DFT results

We ran rev-vdW-DF2 on an ordered monolayer of the phosphonic acid C6H7O3P (R-PO(OH)2 → RPO3* + H2, R = phenyl) on bare TiN(100) (3.74 molecules per nm², 1 per cell) and found that its mean molecule–substrate bond count is 3 per molecule and its average length of the bonds between the molecule's oxygen and surface titanium is 1.99 Å.
When adsorbed SiHCl₃ on the Si-terminated (011) facet of PtSi (axes chosen so that b < a < c) is calculated with detailed balance with unit sticking on optB88-vdW//rev-vdW-DF2 (remark: the same calculation in rev-vdW-DF2 missed its lab check on binding energies), the log10(k_d/s⁻¹) for desorption at 200 °C is 11.3, the log10(k_d/s⁻¹) for desorption at 300 °C is 12.0 and the log10(k_d/s⁻¹) for desorption at 400 °C is 12.5.